When PdFe4Cr (space group F-43m) is calculated with DFT (PBEsol) (remark: doubtful; without LO-TO splitting), the highest phonon wavenumber at q = 0 (without LO–TO splitting) is 374 cm^-1. We ran r2SCAN+SOC on Ge4Sn3C (space group Pm) and found that its heat of formation is 0.34 eV/atom.